crystal  symmetry  case  method  remark  result  measured
rhombohedral SrAu4As2  #166  -  LDA  -  cell volume per atom 19.5 Å3/atom  -
gamma-H4NBr  #129  [100] axis strained uniaxially by +0.75%  PBEsol+D3  without LO-TO splitting  highest optical phonon frequency at Γ 3089 cm⁻¹  unstrained H4NBr (phase II, disordered cubic (CsCl type), P-43m): highest zone-centre phonon 3135 cm⁻¹ (single crystal, 300 K, F2 N-H stretch (nu3), highest Raman-active fundamental, Raman scattering)
orthorhombic ordered Hf0.5Ti0.5Nb4  #65  -  LDA  -  near-Fermi-level density of states (DOS, window half-width ≈ 0.4 eV) 1.414 states/eV per atom  -
monoclinic ordered Hf0.5Ti0.5O3  #6  -  AK13  doubtful  directional harmonic mean hole mass ⟨1/mh*⟩⁻¹ 6.894 mₑ  -
trigonal Ga2Cu2S5  #164  -  rVV10  -  incompressibility 49 GPa  -
cubic Os4YLa  #216  -  HSE06  -  near-Fermi-level density of states (DOS, window half-width ≈ 0.2 eV) 0.766 states/eV per atom  -
tetragonal Cu4Lu4O4SSe3  #99  -  HSE06  -  calculated VBM–CBM gap 2.45 eV  -
trigonal WPbBaO6  #149  -  HISS  -  calculated smallest direct gap 3.323 eV  -
tetragonal ordered CuIn0.2Al0.8  #123  -  HSE06  -  near-Fermi-level density of states (DOS, window half-width ≈ 0.2 eV) 0.229 states/eV per atom  -
orthorhombic AuHgRbS2  #67  -  MVS  -  conduction-band effective mass 0.54 mₑ  -
monoclinic SrBrI  #12  -  BEEF-vdW  -  cell volume per atom 45.8 Å3/atom  -
As2OSeS  P1  -  HSE06  -  mean nearest-neighbor separation 2.106 angstrom  -
hexagonal RhAuO2  #194  -  LDA  -  directional harmonic mean hole mass ⟨1/mh*⟩⁻¹ 3.823 mₑ  -
trigonal MoWSi4C6  #156  -  rev-vdW-DF2  -  cell volume per atom 11.2 Å3/atom  -
orthorhombic HgNa2Br2Cl2  #65  -  r2SCAN  -  average distance between Cl and its 4 nearest neighbours 2.802 angstrom  -
rhombohedral SnPb2Cd2S5  #160  -  PET-OMat-S+D3(BJ) (machine-learned potential)  -  Hill shear modulus 27.48 GPa; Hill Young's modulus EH 71.93 GPa; elastic stiffness constant C11 93.39 GPa; elastic stiffness constant C12 44.60 GPa; elastic stiffness constant C13 47.46 GPa; elastic stiffness constant C33 99.67 GPa  -
MgZn4SSe4  R3m  -  PBEsol  -  lowest optical phonon frequency at Γ (imaginary shown as negative) 32.69 cm⁻¹; relative permittivity εr (electronic contribution, averaged over directions) 6.589; orientationally averaged refractive index in the long-wavelength limit 2.567  -
orthorhombic Mo2WNbTa2  #65  -  r2SCAN  -  electron-phonon coupling parameter 0.280; electron mean free path at 300 K 14.54 nm  -
CaIrMnSi2  I-4m2  -  PBEsol  -  near-Fermi-level density of states (DOS, window half-width ≈ 0.2 eV) 0.483 states/eV per atom; spin polarisation near the Fermi level -34.46 %; highest spin moment of any atom 2.382 μB  -
MoB4  P63/mmc  -  r2SCAN  -  ΔEf -0.26 eV/atom  -
Ga3AlSbAs3  Pmm2  -  r2SCAN  -  mass per unit volume 4.981 g/cm3; mean nearest-neighbor separation 2.482 angstrom; unit cell dimension a 4.096 angstrom; b-axis lattice constant 8.198 angstrom; lattice parameter c 5.786 angstrom; average distance from the Sb site to its 4 nearest neighbors 2.618 angstrom  -
La3Zn2Ga  P4/mmm  +1.5% biaxial strain in the (100) plane  AM05  -  near-Fermi-level density of states (DOS, window half-width ≈ 0.2 eV) 1.100 states/eV per atom  -
tetragonal zinc germanate (Zn2GeO4)  #121  -  SevenNet-0+D3(BJ) (machine-learned potential)  -  ΔEf -1.59 eV/atom  -
tetragonal InAu2Hf  #123  -  r2SCAN  -  ΔEf -0.38 eV/atom  -
tetragonal CuPd2Fe  #123  [001] axis strained uniaxially by -0.75%  MACE-MPA-0 (machine-learned potential)  without LO-TO splitting  highest optical phonon frequency at Γ 232 cm⁻¹  -
rhombohedral Mg4HgSe2Te3  #160  -  SevenNet-0 (machine-learned potential)  -  cell volume per atom 31.8 Å3/atom  -
cubic Cu7Ge  #225  -  r2SCAN  -  electron-phonon coupling parameter 0.207; electron mean free path at 300 K 19.50 nm  -
hexagonal CoTaGe  #186  -  SOGGA11  doubtful: the average over energy may be far from the value at the Fermi level itself, and can even change the other way  near-Fermi-level density of states (DOS, window half-width ≈ 0.2 eV) 0.244 states/eV per atom  -
orthorhombic AlAg2Ba2  #71  -  r2SCAN+SOC  -  cell volume per atom 30.6 Å3/atom  -
orthorhombic Ti4CN3  #47  -  HSE06  -  θD^el 971.1 K  -
YZrN2  R-3m  -  MS0  -  calculated VBM–CBM gap 0.00 eV  -
TiW2Sb  P42/mmc  -  r2SCAN  -  cell volume per atom 16.7 Å3/atom  -